First-principles data

- Cu₂MoO₄ (space group No. 224): HSE heat of formation -1.28 eV/atom
- K3B9C19N4 (space group R3m): r²SCAN heat of formation -0.36 eV/atom
- BaLaNiPaO₆ (space group No. 7): r2SCAN+U heat of formation -3.21 eV/atom
- ceria (cerium dioxide) (space group No. 225): r²SCAN heat of formation -3.72 eV/atom; vs lab value: formation enthalpy = -1083 kJ/mol (298.15 K)
- Mg₁₁BeSi₁₂As₂₄ (space group No. 1): r2SCANh heat of formation -0.41 eV/atom
- NaCu₃Mn₄O₁₂ (space group No. 204): r²SCAN heat of formation -1.59 eV/atom
- Y₂ScN₃ (space group No. 164): r²SCAN heat of formation -1.98 eV/atom
- Zr₂Ti₃N₆ (space group No. 12): GGA-PBEsol heat of formation -1.72 eV/atom
- Ir₃Si₂ (space group No. 164): r²SCAN heat of formation -0.68 eV/atom
- Ba₂₄HgHf₅O₃₆ (space group No. 147): r2SCAN0 heat of formation -2.96 eV/atom
- CsRbLiGaAs2 (space group Cmce): HSE06+D3 heat of formation -0.70 eV/atom
- CsRbSc₄Hf₆N₁₂ (space group No. 10): r²SCAN heat of formation -1.82 eV/atom
- Nd₄B₄C₄TeSe₂ (space group No. 64): r2SCAN+rVV10 heat of formation -0.99 eV/atom
- Na8As2S (space group C2/m): r2SCAN+rVV10 heat of formation -0.71 eV/atom
- Ba₂PtO₃ (space group No. 71): HSE heat of formation -2.04 eV/atom
- Fe₈Co₁₁Ge₄ (space group No. 111): r²SCAN heat of formation -0.18 eV/atom
- Ho₆Ni₁₃Ga₃ (space group No. 63): r²SCAN heat of formation -0.52 eV/atom
- BiAsO₃ (space group No. 14): r2SCAN+rVV10 heat of formation -1.40 eV/atom
- MgHfTaN₃ (space group No. 160): r²SCAN heat of formation -1.46 eV/atom
- Fe₂Pt (space group No. 139): r²SCAN heat of formation -0.20 eV/atom
- Sc₃HfHgB₇ (space group No. 164): r²SCAN heat of formation -0.86 eV/atom
- Rh₅Bi₈ (space group No. 2): r²SCAN heat of formation -0.18 eV/atom
- beta-boron trioxide: PBE0 heat of formation -2.46 eV/atom; vs lab value: B2O3 (phase not stated): formation enthalpy = -305.4 kcal/mol, or -2.649 eV/atom (298 K)
- Be2BPN4 (space group I-4): r2SCANh heat of formation -1.21 eV/atom